Calculated properties

crystal & space group & system & method & remark & result \\
\hline
In_2/(2×2)-O/Ru(0001) (θ_O = 0.25 ML, O at hcp sites) & - & lowest flat-lying form & r2SCAN+rVV10 & the slab's magnetism may be an artefact & shortest In-In distance within the cluster 3.14 Å; shortest distance to a surface Ru atom 2.73 Å; net Bader charge on the cluster 0.88 e; net Hirshfeld spin moment on the cluster 0.0 μB; adhesion energy against the free cluster frozen in this shape (positive if bound) 5.04 eV \\
α-Al2O3 & R-3c & interstitial Ti, in the growth that favours it most, with chemical potentials relative to the elements of -0.5 eV for Ti & r2SCAN with HSE06 band edges & a lower state may be missing; the guest may have taken a host atom's site; an unsure finite-size correction; not checked against measurements & formation energy with Fermi level at valence band top (charge +4) -10.82 eV; formation energy with Fermi level at valence band top (charge +3) -7.66 eV; formation energy with Fermi level in mid gap 4.51 eV \\
3C-SiC & F$\bar{4}$3m & Ba$_{Si}$ center, charge +2, 4 unpaired electrons & hybrid DFT (HSE06) & - & on-site force constant of Ba (in any direction) 13.6 eV/Å² \\
polar orthorhombic (Pca21) HfO2 with Al on 12.5% of the cation sites and Ta on 12.5% of the cation sites & - & stress-free, one quasi-random Hf24Al4Ta4O64 cell, uniform polarization reversal through the tetragonal structure & DFT (LDA) & the same calculation in r2SCAN+rVV10 missed its lab check; the tetragonal structure is no minimum here, so the path may pass by others; real films switch at far lower fields & intrinsic coercive field from the path's steepest slope (forward) 12.8 MV/cm; intrinsic coercive field from the path's steepest slope (backward) 24.4 MV/cm \\
α-cristobalite SiO$_2$(101) with single silanols (one OH per surface Si) at 4.9 per nm² & - & reaction O-SiMe2(NMe2)* + O3 → O-SiMe(NMe2)(CH2-OOOH)* (oxidant's insertion; following O-H* + SiMe2(NMe2)2 → O-SiMe2(NMe2)* + HNMe2; the grafted Si is bonded to one O of the surface), 1.63 nm² cell & RPBE//r2SCAN+rVV10 & not checked against measurements; one determinant describes ozone poorly & transition-state energy (relative to the separated reactants) 0.97 eV; reverse barrier 1.81 eV \\
ordered Hf$_{0.5}$Zr$_{0.5}$O$_2$ & Pc & Cu$_{Hf}$ center, polar orthorhombic phase, Hf and Zr in alternate (001) planes, charge +1, spin 2, about C1 symmetry, nucleus: Zr with 7 O at 2.04 to 2.30 Å, 3.62 Å from the atom with the most spin & r2SCAN on HSE06 geometries & hardly checked against measurements for such a metal; this charge is never the stable one; a lower, rearranged state exists; the isotropic part is numerically unsure by about 3 MHz; the isotropic part lacks core polarization; in a test radical the isotropic part was over 25% off the all-electron value & isotropic ⁹¹Zr hyperfine coupling a -2.80 MHz \\
fluorinated monoclinic HfO2(001), with 7.6 bridging F per nm² & - & recoil ejection of O from the surface, kick along the outward normal to the O atom, which has 3 O-Hf bonds to the surface and lies 1.71 Å below the highest atom, 1.06 nm² cell at 0 K, one trajectory after a recoil of 12.16 eV & r2SCAN molecular dynamics & - & greatest force pulling the O back 5.55 eV/Å; rise of the O at the greatest force 1.78 Å; angle of its flight from the normal (as the O comes clear) 19 degrees; kinetic energy of its lateral motion (as the O comes clear) 0.08 eV; kinetic energy of the slab (as the O comes clear) 0.60 eV; largest displacement in the slab (as the O comes clear) 0.29 Å \\
Cl$_2$ on bare TiO$_2$ anatase (101) & - & coverage 0.86 per nm², intact & ωB97M-V//r2SCAN+rVV10 & not checked against measurements & adsorption energy (negative if bound) -0.43 eV \\